First-principles data

[r²SCAN+D3(BJ)] indium aluminum antimonide InAlSb2 (R3m) (remark: doubtful: it includes the strain energy of another functional's geometry): total-energy difference E − E_F-43m = 0.24 meV atom⁻¹
[DFT (LDA)] indium bismuthide (R-3m) (remark: doubtful: it includes the strain energy of another functional's geometry): total-energy difference E − E_F-43m = 18.31 meV atom⁻¹